Computed values

- Zn2SnAs3 (#8): MACE-MPA-0 (machine-learned potential) V/N 25.4 Å³/atom
- PdAu6Al (#139): PBEsol V/N 16.3 Å³/atom
- TiFe2Cd (#123): BEEF-vdW (remark: doubtful) electronic DOS in a window of about ±0.2 eV centered on the Fermi energy 0.684 states/eV per atom, average vF 2.178 10⁵ m/s, spin polarisation in the vicinity of the Fermi level -79.29 %, max. atomic spin moment ms 1.560 Bohr magnetons, magnetocrystalline anisotropy energy (MAE, easy axis positive) 0.132 meV atom⁻¹, volumetric magnetocrystalline anisotropy Kmc (positive for easy axis, negative for easy plane) 1.559 MJ/m³
- ordered W0.5Mo0.5S1.5Se0.5, two-dimensional structure, uniaxial ΔL/L0 = +2% along the in-plane direction orthogonal to a shortest lattice vector: Stillinger-Weber (force field) (remark: without LO-TO splitting) highest phonon wavenumber at q = 0 (without LO–TO splitting) 489 cm-1
- C12H12Cl4AgN2 (#2): N12 (remark: doubtful: it includes the strain energy of another functional's geometry) formation enthalpy -0.19 eV atom⁻¹
- TiTaSTe3 (#156): rVV10 formation enthalpy -0.63 eV atom⁻¹
- Ti5Cr (#65): PBEsol electronic DOS in a window of about ±0.2 eV centered on the Fermi energy 1.297 states/eV per atom
- ZrMo2S8 (P-3m1): r²SCAN+D3(BJ) formation enthalpy -0.67 eV atom⁻¹
- SrMgSi4 (#191): r2SCAN ρ 3.175 g/cm3, cell parameter a 4.494 angstrom, c-axis length 6.707 angstrom
- Cu2Ag7 (#162), at 3 GPa: HSE06 electronic DOS in a window of about ±0.2 eV centered on the Fermi energy 0.205 states/eV per atom
- Ag3Sn (#194), +1.6% (10-10) biaxial strain: PET-OMat-S (machine-learned potential) strain energy Es 2.320 meV atom⁻¹, avg. in-plane stress (+ = tension) 1.274 GPa
- InGaNSb (P3m1): LDA lowest zone-center optical phonon frequency (negative if imaginary) 52.73 cm-1